| Formula | Symmetry | System | Theory | Remark | Shortest P–Ca bond length, q = -2 [angstrom] |
|---|---|---|---|---|---|
| Ca1 F2 | Fm-3m | interstitial P atom | DFT-r2SCAN | the guest may have taken a host atom's site; this charge state isn't settled | 2.48 |